| formula | system | theory | Hf-O distance at the transition state (a bond that the reaction forms) [Å] | H-O distance at the transition state (a bond that the reaction forms, shorter of two) [Å] | H-O distance at the transition state (a bond that the reaction forms, longer of two) [Å] | O-H distance at the transition state (a bond that the reaction breaks, shorter of two) [Å] | O-H distance at the transition state (a bond that the reaction breaks, longer of two) [Å] | Hf-O distance at the transition state (a bond that the reaction breaks) [Å] |
|---|---|---|---|---|---|---|---|---|
| hydroxylated (101) surface of α-cristobalite SiO2, 4.9 OH nm⁻², all single silanols | reaction O-Hf(OEt)3* + H2O → O-Hf(OH)(OEt)2* + EtOH (co-reactant's ligand exchange; following O-H* + Hf(OEt)4 → O-Hf(OEt)3* + EtOH; the grafted Hf is bonded to one O and one OH of the surface), 1.63 nm² surface cell | r2SCAN+rVV10 | 2.17 | 1.16 | 1.44 | 1.04 | 1.25 | 2.18 |